Computed values

Q: What does r2SCAN + Landauer transport give for O at the (20$\bar{2}$1)[1$\bar{2}$10] symmetric tilt grain boundary in hcp Ru (interstitial solute, 4.18×10¹⁴ atoms/cm²) (remark: this method missed its lab check on pure metals' clean boundaries; may not be converged)?
A: The additional specific resistance due to the solute is 0.143 fΩ m², the RA product is 0.609 fΩ m², the average probability of electron reflection is 47.7 % and the Landauer conductance divided by cross-sectional area is 0.7841 ×10¹⁵ S/m².

Q: What does r2SCAN + Landauer transport give for the CsCl-type RuAl Σ3 (112)[1$\bar{1}$0] symmetric tilt boundary with Sn replacing Al (segregant areal density 2.29 nm^-2) (remark: this method missed its lab check on pure metals' clean boundaries; may not be converged)?
A: The additional specific resistance due to the solute is -0.028 fΩ m², the RA product is 0.627 fΩ m², the average probability of electron reflection is 46.2 % and the Landauer conductance divided by cross-sectional area is 0.7363 ×10¹⁵ S/m².